Simulation summary

formula & symmetry & case & theory & remark & result \\
\hline
Al1 Nb1 Zn2 & P4/mmm, #123 & (112) facet & r2SCAN & - & surface energy 2.05 J/m² \\
cadmium pertechnetate & P$\bar{3}$m1, #164 & (0001) facet & band alignment in G0W0 (on r2SCAN's bands) & - & ionisation energy by G0W0 10.35 eV; electron affinity by G0W0 at the most stable face 4.30 eV \\
YPd2Al3 & P6/mmm & (11-21) surface & r2SCAN & - & surface energy 1.59 J/m² \\
O4 Sn2 Ti1 & P4$_{2}$/mbc, #135 & - & the Wannier-Mott model (on r2SCAN's masses and permittivity) & by the Wannier-Mott model & calculated binding energy of the exciton that the optical gap counts 0.19 eV \\
palladium monotelluride & P4$_{2}$/m, #84 & face: (0 0 1) & r2SCAN+rVV10, with faces that a learned potential relaxed and DFT didn't & - & formation energy of a 5 nm particle, from slabs that a learned potential relaxed and DFT didn't -0.160 eV per atom \\
In7CrAs8S32 & C2 & - & r2SCAN+rVV10 & - & volume 25.1 Å³ per atom \\
Ba2 Li3 N4 Ta1 & C2/c, #15 & - & HSE06 & - & calculated band gap 3.45 eV \\
Gd2 O5 Ti1 & Pnma, #62 & - & r2SCAN+U & - & bulk modulus 142 GPa \\
C3 Ga1 Nd3 & P6$_{3}$/m, #176 & - & r2SCAN+D4 & - & bulk modulus 101 GPa \\
Au1 Ba1 Sn3 & I4mm, #107 & (100) facet, slab: large & r2SCAN & - & adsorption energy of O by r2SCAN -0.442 eV \\
Gd2 O5 Zr1 & C2/c, #15 & (11$\bar{2}$) facet & r2SCAN & - & surface energy 0.88 J/m² \\
Bi3TaO7 & C2221 & face: (0 0 1) & a search for surface states (r2SCAN) & - & calculated part of the gap that surface states fill 0.10 eV; calculated reach of filled surface states into the gap 0.08 eV; calculated reach of empty surface states into the gap 0.02 eV \\